HfZrSe$_4$, two-dimensional structure by PBE -> E$_{vac}$ − E$_{VBM}$ 5.7 eV